First-principles data

| Crystal | Symmetry | System | Functional | Remark | Result |
|---|---|---|---|---|---|
| Ge$_5$HfN$_8$ | R$\bar{3}$m | - | mBJ | - | hole effective mass m$_h$* harmonically averaged over directions 0.584 m_e |
| thortveitite (scandium pyrosilicate) | C2/m | +3% biaxial strain in the (001) plane | DFT (LDA) | - | hole effective mass m$_h$* harmonically averaged over directions 1.954 m_e |
| aluminum orthotantalate (AlTaO$_4$) | Pbcn | - | DFT (PBE) | - | hole effective mass m$_h$* harmonically averaged over directions 1.471 m_e |
| MgZn$_3$SSe$_3$ | Pm | - | DFT (LDA) | - | hole effective mass m$_h$* harmonically averaged over directions 0.302 m_e |
| ScGe$_2$SbTe$_5$ | P3m1 | -1.5% biaxial strain in the (0001) plane | rev-vdW-DF2 | - | hole effective mass m$_h$* harmonically averaged over directions 0.126 m_e; energy difference ΔE with respect to the unstrained lattice 3.631 meV per atom; mean in-plane stress (negative in compression) -1.307 GPa |
| In5AlP6 | P-4m2 | +2.4% uniaxial strain along [001] | LAK | - | hole effective mass m$_h$* harmonically averaged over directions 0.245 m_e |
| BaPb$_2$Ti$_3$O$_9$ | Cmmm | - | revPBE | - | hole effective mass m$_h$* harmonically averaged over directions 0.670 m_e |
| InGa$_3$B$_2$P$_6$ | P$\bar{4}$m2 | - | DFT (PBEsol) | - | hole effective mass m$_h$* harmonically averaged over directions 0.241 m_e |
| Al4As3Sb | Cm | - | RPBE+D3 | - | hole effective mass m$_h$* harmonically averaged over directions 0.275 m_e |
| Cu$_2$CdSiSe$_4$ | I$\bar{4}$ | +0.5% uniaxial strain along [001] | DFT (PBEsol) | - | hole effective mass m$_h$* harmonically averaged over directions 0.158 m_e; energy difference ΔE with respect to the unstrained lattice 0.066 meV per atom; tension-positive uniaxial stress 0.213 GPa |
| ScGa$_4$Al$_3$N$_8$ | Pm | - | DFT (LDA) | - | hole effective mass m$_h$* harmonically averaged over directions 0.773 m_e |
| ZrO2 | Pca21 | - | DFT (PBE) | - | hole effective mass m$_h$* harmonically averaged over directions 1.925 m_e |
| GaAl2As3 | Imm2 | at 6 GPa | GLLB-SC | - | hole effective mass m$_h$* harmonically averaged over directions 0.252 m_e |
| Ca2BiNbO6 | I4/m | - | DFT (PBE) | - | hole effective mass m$_h$* harmonically averaged over directions 0.461 m_e |
| RbLiNb$_2$O$_6$ | R32 | - | DFT (PBE) | doubtful | hole effective mass m$_h$* harmonically averaged over directions 1.955 m_e |
| W3S5Te | - | sheet | GFN1-xTB (tight binding) | - | hole effective mass m$_h$* harmonically averaged over directions 0.900 m_e |
| YScIn$_4$N$_6$ | Cm | - | DFT (r2SCAN) | doubtful | hole effective mass m$_h$* harmonically averaged over directions 3.619 m_e |
| MoSSe | P$\bar{6}$m2 | +3% biaxial strain in the (0001) plane, other dimensions held | vdW-DF-C09 | doubtful: the gap is so narrow that the bands may be inverted | hole effective mass m$_h$* harmonically averaged over directions 0.716 m_e |
| LiNbO3-type lithium metatantalate | - | +3.6% biaxial strain in the (0001) plane | GLLB-SC | doubtful | hole effective mass m$_h$* harmonically averaged over directions 3.492 m_e |
| palmierite-type strontium orthovanadate | - | - | DFT (r2SCAN) | doubtful | hole effective mass m$_h$* harmonically averaged over directions 2.208 m_e |
| CdZnTe$_2$ | P$\bar{4}$m2 | +2.4% biaxial strain in the (110) plane | DFT (r2SCAN) | - | hole effective mass m$_h$* harmonically averaged over directions 0.208 m_e; energy difference ΔE with respect to the unstrained lattice 5.694 meV per atom; mean in-plane stress (negative in compression) 1.165 GPa |
| SnSi$_5$C$_6$ | P3m1 | -2% uniaxial strain along [1-100] | GFN1-xTB (tight binding) | - | hole effective mass m$_h$* harmonically averaged over directions 1.137 m_e; energy difference ΔE with respect to the unstrained lattice 5.138 meV per atom; tension-positive uniaxial stress -7.109 GPa |
| Ga3AlN4 | Cm | - | DFT (LDA) | - | hole effective mass m$_h$* harmonically averaged over directions 0.508 m_e |
| SnWO$_5$ | I4mm | - | DFT (PBE) | doubtful | hole effective mass m$_h$* harmonically averaged over directions 1.565 m_e |
| Ga$_4$Te$_2$SeS | Pm | - | DFT (LDA) | - | hole effective mass m$_h$* harmonically averaged over directions 0.794 m_e |
| Al3AsSb2 | I-4m2 | - | DFT (LDA) | - | hole effective mass m$_h$* harmonically averaged over directions 0.170 m_e |
| Sc$_3$AlN$_4$ | R$\bar{3}$m | -1.5% uniaxial strain along [11-20] | LAK | - | hole effective mass m$_h$* harmonically averaged over directions 0.432 m_e |
| YGe$_2$TaO$_6$ | Fm$\bar{3}$m | - | mBJ | doubtful | hole effective mass m$_h$* harmonically averaged over directions 1.832 m_e |
| hafnium(IV) silicate (HfSiO$_4$) | I4$_1$/amd | +2.4% uniaxial strain along [100] | DFT (PBEsol) | - | hole effective mass m$_h$* harmonically averaged over directions 2.277 m_e |
| TaNb$_5$N$_6$ | Cm | - | DFT (LDA) | doubtful: the gap is so narrow that the bands may be inverted | hole effective mass m$_h$* harmonically averaged over directions 0.827 m_e |
| Ba$_2$SrZr$_3$O$_9$ | Cmmm | - | DFT (PBE) | doubtful | hole effective mass m$_h$* harmonically averaged over directions 1.287 m_e |
| SnGeO4 | I41md | - | DFT (PBE) | - | hole effective mass m$_h$* harmonically averaged over directions 1.436 m_e |